Simulation summary

α-cristobalite SiO$_2$(101) with a single-silanol density of 4.9 nm⁻², band of the O-H stretch of OH bonded to Ga and Hf (one mode per cell) at the reacting site after the step Hf-O-H* + GaMe3 → Hf-O-GaMe2* + CH4 (earlier: HfCl4 binds at O-H and loses Cl as HCl, then H2O replaces the grafted group's Cl with OH, releasing HCl (three times)), computational cell 1.6 nm² in area by rev-vdW-DF2 (remark: such values missed their lab check in r2SCAN+rVV10; the product may have lower forms) -> harmonic wavenumber 3738 1/cm